transition-state theory on r²SCAN+rVV10 predicts that the reaction Ru(tmm)(CO)3 → Ru(tmm)(CO)2* + CO* (Ru(tmm)(CO)3 = tricarbonyl(trimethylenemethane)ruthenium) at a full inhibitor layer of HCOOH (bound by HCOOH → CHO2* + ½ H2; 5.6 per nm²) on pristine TiN(100) (cell footprint 1.78 nm², gas pressure set to 10 Pa) (remark: not checked against measurements; a product has no bond to the surface, and might desorb; no saddle was found; the product can fall back, so it assumes a further step that takes 1 s; the products lie above the transition state; with estimated vibrations) has a log10(net TOF / s⁻¹) at 150 °C, without competing reactions of -28.4, a log10(net TOF / s⁻¹) at 250 °C, without competing reactions of -25.6 and a log10(net TOF / s⁻¹) at 350 °C, without competing reactions of -23.6.

transition-state theory on HSE06-D3(BJ)//r²SCAN+rVV10 gives the reaction Mo(NMe2)4 → Mo(NMe2)3* + NMe2* (with one of the surface's OH pulled off it and onto the Mo in the product's settled form, so that the unit has no bond to the surface; Mo(NMe2)4 = tetrakis(dimethylamido)molybdenum) on amorphous Al2O3 surface bearing 7.2 OH groups per nm² (cell footprint 1.11 nm², gas pressure set to 10 Pa) (remark: r2SCAN+rVV10 missed its lab check on sticking probabilities; a higher saddle may lie on the way; a lower, reacted state exists; a product has no bond to the surface, and might desorb; a structure isn't fully relaxed; crowded by its periodic images; one patch of a glass that a learned potential made; other bonds change too; the product can fall back, so it assumes a further step that takes 1 s; the slab has a lower form; with estimated vibrations) a log10(net TOF / s⁻¹) at 150 °C, without competing reactions of -9.6, a log10(net TOF / s⁻¹) at 250 °C, without competing reactions of -11.2, a log10(net TOF / s⁻¹) at 350 °C, without competing reactions of -12.4 and a log10(net TOF / s⁻¹) at 450 °C, without competing reactions of -13.2.

transition-state theory on optB88-vdW//r²SCAN+rVV10 predicts that the reaction BuCHCH2 → C6H11* + H* (by C-H scission; BuCHCH2 = 1-hexene) on clean tungsten (110) surface (cell footprint 1.13 nm², gas pressure set to 10 Pa) (remark: r2SCAN+rVV10 missed its lab check on sticking probabilities; assumes that the H is carried off) has a log10(net TOF / s⁻¹) at 150 °C, without competing reactions of 4.4, a log10(net TOF / s⁻¹) at 250 °C, without competing reactions of 4.4, a log10(net TOF / s⁻¹) at 350 °C, without competing reactions of 4.4 and a log10(net TOF / s⁻¹) at 450 °C, without competing reactions of 4.3.

transition-state theory on optB88-vdW//r²SCAN+rVV10 predicts that the reaction [C5H7O2]* + HfCp(NMe2)3 → NMe2* + [C5H7O2]Hf(C5H5)(NMe2)2 (HfCp(NMe2)3 = (cyclopentadienyl)tris(dimethylamido)hafnium) at a full inhibitor layer of acetylacetone (enol) (bound by Hacac + NH2* → C5H7O2* + NH3; 3.4 per nm²) on non-crystalline Si3N4 with 4.3 surface NH2 and 4.3 surface NH per square nanometer (cell footprint 1.16 nm², gas pressure set to 10 Pa) (remark: not checked against measurements; a structure isn't fully relaxed; from a constrained structure, not a true saddle; its edge-sharing tetrahedra may be unusually reactive; one patch of a glass that a learned potential made; other bonds change too; the final products' energy is unknown; the slab has a lower form; with estimated vibrations) has a log10(net TOF / s⁻¹) at 150 °C, without competing reactions of -57.6, a log10(net TOF / s⁻¹) at 250 °C, without competing reactions of -47.4 and a log10(net TOF / s⁻¹) at 350 °C, without competing reactions of -40.5.